Simulation summary

Calculations on threefold F in HfO2, 4.6 nm on 1.6 nm of SiO2 with a dipole of +0.4 V with HSE06 yield a binding energy Eb of 0.000 eV.